Computed values

Compound; Space group; System; Method; Principal ¹⁴N hyperfine value (smallest in size) [MHz]; Principal ¹⁴N hyperfine value (middle in size) [MHz]; Principal ¹⁴N hyperfine value (largest in size) [MHz]; Core-polarization part of the isotropic ¹⁴N hyperfine coupling [MHz]
β-silicon nitride; P63/m, No. 176; Zn substitutional on Si, charge -1, spin 1/2, about Cs symmetry, nucleus: N with 3 Si at 1.73 to 1.77 Å, 2.85 Å from the atom with the most spin, mean of 2 alike; DFT-HSE06; 0.85; 0.86; 13.2; -3.96
wurtzite gallium nitride; -; Al substitutional on Ga adjacent to the N self-interstitial, charge +1, spin 1, about Cs symmetry, nucleus: N with 1 N at 1.26 Å, 1 Al at 1.90 Å and 1 Ga at 1.98 Å, part of the defect, 1.26 Å from the atom with the most spin; DFT-HSE06; 8.39; -12.4; 35.0; -21.9